Computed values

## LaPt (P63/mmc)
GGA-PBEsol results
elastic constant C13: 67.87 GPa
elastic constant C33: 136.0 GPa
elastic constant C44: 27.62 GPa
VRH Poisson's ratio: 0.378
polycrystalline longitudinal sound velocity: 3.409 km s⁻¹
shear sound speed (polycrystalline): 1.512 km s⁻¹

## AsBeCaH (P3m1, No. 156)
GGA-PBEsol results
elastic constant C13: 27.28 GPa
elastic constant C33: 98.93 GPa
elastic constant C44: 54.43 GPa
VRH Poisson's ratio: 0.178
polycrystalline longitudinal sound velocity: 6.214 km s⁻¹
shear sound speed (polycrystalline): 3.889 km s⁻¹